Simulation summary

PBEsol predicts that tetragonal BaPbCl4 (barium lead chloride) (P4/mmm) has a bulk modulus K of 38 GPa.

MACE-MPA-0 (machine-learned potential) predicts that AlGa3Ti2O10 (Cm) has a bulk modulus K of 155 GPa.

PET-OMAD-S+D3(BJ) (machine-learned potential) gives orthorhombic CdNbVO6 (cadmium niobium vanadium oxide) (Amm2) a bulk modulus K of 64 GPa.

PET-OMAD-S (machine-learned potential) predicts that orthorhombic ordered NbW0.5Mo1.5 (Cmmm) has a bulk modulus K of 227 GPa.

PBEsol gives hexagonal AsC2Hf4Te (P-6m2) a bulk modulus K of 169 GPa.

PBEsol predicts that monoclinic Li2Pb2S3 (lithium lead sulfide) (C2/m) has a bulk modulus K of 29 GPa.

PBEsol predicts that orthorhombic Ti5TaRu6 intermetallic (Immm) has a bulk modulus K of 242 GPa.

PBEsol predicts that Au9CuAg2 (Cmmm) has a bulk modulus K of 164 GPa.

SevenNet-0 (machine-learned potential) gives Pd3InSn (C2/m) a bulk modulus K of 118 GPa.

PET-OMat-S (machine-learned potential) predicts that monoclinic FeCo4Ni8 intermetallic (C2/m) has a bulk modulus K of 182 GPa.

GFN1-xTB (tight binding) gives monoclinic Al3AsP2 (Cc) a bulk modulus K of 69 GPa.

r²SCAN predicts that K3H2F (Immm) has a bulk modulus K of 20 GPa.

PBEsol predicts that orthorhombic NbRb3S2Te2 (Fmm2) has a bulk modulus K of 14 GPa.

PBEsol predicts that tetragonal InN (indium nitride) (P42/mnm) has a bulk modulus K of 125 GPa. In the lab, InN (wurtzite, P63mc) shows a bulk modulus of 144 GPa (X-ray diffraction).

r²SCAN predicts that orthorhombic P2Sb2Ti (Amm2) has a bulk modulus K of 77 GPa.

PBEsol predicts that tetragonal ordered Hf0.75Zr0.25Fe (P4/mmm) has a bulk modulus K of 185 GPa.